DFT results

| formula | symmetry | case | method | remark | result |
|---|---|---|---|---|---|
| N on O's site in amorphous In-Zn oxide (In:Zn = 1:2) | - | at an O site originally bonded to Zn at 1.92 Å, Zn at 1.99 Å, Zn at 2.06 Å, In at 2.28 Å | HSE06 | a learned potential made the glass; not checked against measurements, and a related check on crystals missed; one site in one model | (+/-) CTL above the VBM 1.86 eV |
| indium zinc oxide (amorphous, 2 In per 1 Zn) | - | In atom (bonded to 5 O; 3.85 Å from the defect) at interstitial H (charge -1; as a hydroxyl; nearest metals In at 2.5 Å, In at 2.8 Å, In at 2.8 Å, In at 3.1 Å and In at 3.4 Å) | r²SCAN | such values missed their lab check, which had only other elements; a learned potential made the glass; metals trap two of the electrons, and in HSE06 such forms are almost never as stable as charge +1; includes a lasting rearrangement of the glass | ¹¹⁵In C_Q 271 MHz; asymmetry ηQ of the quadrupole coupling tensor 0.56 |
| calcium nickel germanide (CaNiGe) | P4/nmm | r2SCAN structure | LAK + Boltzmann transport with a constant mean free path | the same calculation in r2SCAN missed its lab check; so anisotropic that a polycrystal's value can lie far from the mean | Hall carrier concentration nH at 295 K (from the magnitude of the mean RH) 4.03 ×10²² cm⁻³; μH(295 K) per nm of mean free path 1.29 cm2/V·s |
| the Al adatom on Al/Ru-terminated CsCl-type RuAl(110) | - | ideal cut | RPBE | not checked against measurements; uses lower magnetic states in which it wasn't relaxed | effective formation energy (stoichiometric bulk reference, 300 °C) 0.39 eV |
| 3-atom ruthenium nucleus on the clean monoclinic HfO₂(1̄11) surface | - | lowest form found, unreacted with the surface | PBEsol | the same calculation in r2SCAN+rVV10 missed its lab check; rests on an intact structure that is metastable against reacting with the surface; the flat form isn't level | binding energy per atom relative to isolated adatoms (positive = bound) 1.20 eV; dissociation energy for loss of one atom as an isolated adatom 1.98 eV |
| reduction half-reaction [VOF(OH)(H₂O)₃]⁺ + H⁺ + e⁻ ⇌ [VOF(H₂O)₄]⁺ in aqueous solution | - | - | ωB97M-V/SMD//B3LYP-D4 with no outer waters | this method missed its lab check; the method's mean absolute error on like measurements is 0.49 V | standard electrode potential relative to the standard hydrogen electrode (SHE) 1.47 V |
| 4H-SiC | P63mc | Na on Si's site, on the 2a site with 4 C neighbours at a mean 1.88 Å | r²SCAN | the spin is unsure; this charge state isn't settled | local magnetic moment on the Na atom in charge state +1, within its PAW sphere 0.04 Bohr magnetons |
| 1,2,4-triazole adsorbed on W(110), with half a layer of O in threefold hollows (2×1) | - | coverage 0.88 per nm², intact | r²SCAN+rVV10 | at best metastable, as a reacted form is lower in r2SCAN+rVV10 | shortest N-W bond length between adsorbate and surface 2.25 Å; smallest H-acceptor separation among adsorbate-donated N-H···O hydrogen bonds 1.83 Å; largest adsorption-induced change in N-H bond length 0.019 Å; largest adsorption-induced change in C-N bond length -0.017 Å; largest change in N-N bond length on adsorption 0.005 Å |
| initially clean Ni(111) after adsorption of 4.8 H atoms per nm² | - | reaction H(g) → H(surface), 0.62 nm² cell | RPBE//r²SCAN+rVV10 | r2SCAN+rVV10 missed its lab check; its electronic state is in doubt | average reaction energy from zero to this coverage -2.65 eV |
| amorphous In₃GaZn₂O₈ capped with amorphous Al₂O₃ | - | Al atom (bonded to 4 O at 1.74 to 1.80 Å; 2.3 Å into the amorphous Al2O3 from the interface) in a stack | PBEsol ΔSCF on HSE06 geometries | atoms' shifts narrowly missed their lab check; one small model of the interface; the frozen core made Al's shifts 12% off in test molecules | EB − ⟨EB⟩ for Al 2p (average taken inside the amorphous Al₂O₃) 0.02 eV; initial-state shift ΔEB of the Al 2p level relative to its mean in the interior of the amorphous Al₂O₃ -0.04 eV; final-state term of ΔEB(Al 2p) relative to the mean line inside the a-Al₂O₃ 0.06 eV |
| Ti(HBr)(NH)Br adsorbed on N/Ti-terminated TiN(100) | - | - | rev-vdW-DF2 | - | r(Ti–N) within the adsorbate 1.83 Å; r(N–H) within the adsorbate 1.02 Å |
| amorphous SiO2 with 4.1 OH per nm² | - | reaction C3H9OSi* + H* → C3H10OSi at a full inhibitor layer of (diethylamino)trimethylsilane (bound by SiMe3(NEt2) + H* → SiC3H9* + C4H11N; 2.8 per nm²), 1.45 nm² cell | r²SCAN+rVV10 | this method missed its lab check on layers' densities and losses; a lower path may exist; an unconfirmed saddle; one patch of a glass that a learned potential made; the slab has a lower form | activation barrier 1.49 eV |